Calculated properties

crystal	symmetry	system	method	remark	result
MgHg2ZnSe4	C2, #5	-	SevenNet-l3i5 (machine-learned potential)	-	ΔHf -0.57 eV per atom
CrFe2Co2Ni7	P-4m2, #115	-	vdW-DF-cx	-	ΔHf -0.02 eV per atom
BeZnSeTe	P3m1, #156	-	PET-MAD-S 1.6 (machine-learned potential)	-	G_Hill 31.04 GPa; polycrystalline Young's modulus (Hill) 78.55 GPa; elastic constant C11 93.55 GPa; elastic constant C12 36.66 GPa; elastic constant C13 28.68 GPa; elastic constant C33 129.9 GPa
Cd2SeTe	R3m, #160	-	BLYP	-	bulk modulus 35 GPa
SnGeO4	Cmmm, #65	uniaxial strain ∥ [010]: +0.75%	GGA-PBE	-	calculated minimum vertical band gap 0.598 eV
Cd3Al	P4/mmm, #123	-	GGA-PBE	doubtful	avg. Fermi velocity vF 10.14 10⁵ m/s
TaMoIr3Co3	Amm2, #38	biaxial ε∥ = -0.75%, (010) plane	GGA-PBEsol	-	volume 13.0 Å³/atom
Pt2Mo2Se5Te3	P3m1, #156	-	optB88-vdW	-	DOS near EF (about ±0.4 eV) 0.428 states/eV per atom